Calculated properties

compound, method, remark, result
Bi (0001) on a SiO2 (0001) (quartz structure) substrate, r2SCAN+rVV10 with HSE06 band edges, -, electron injection barrier 1.86 eV
"crystalline Zr3TaC4/amorphous HfO2 interface, interfacial oxygen 4.5 nm⁻²", DFT-r2SCAN, a learned potential made the glass; this method failed its lab check, metal gate effective work function 3.593 eV
tetragonal WSi2 (001)/cubic LiCl (100) contact, r2SCAN+rVV10 with HSE06 band edges, this method failed a lab check: a barrier's change between two metals on one substrate, electron injection barrier 4.06 eV; hole injection barrier 3.83 eV
monoclinic ScAl3N4 (010) on a hexagonal WC (11-20) substrate, r2SCAN+rVV10, an idealized interface; this method failed its lab check, inverse interface capacitance with both electronic and lattice screening -0.7 m²/F; static EOT adder with relaxed ions -0.2 Å